| Formula | Symmetry | Functional | Remark | Result |
|---|---|---|---|---|
| ZnCu₂Sr₂O₂Se₂ | I4/mmm | r²SCAN | - | ΔEf -1.61 eV/atom |
| Zn₂HgCd₃Te₅Se | Cm | HSE06 | - | average volume per atom 32.0 Å³/atom |
| AlGaInN₃ | Cm | r²SCAN | without LO-TO splitting | highest optical phonon frequency at Γ 706 cm^-1 |
| W₄Zn₃CdO₁₆ | P2 | HSE06 | - | computed Eg 4.41 eV |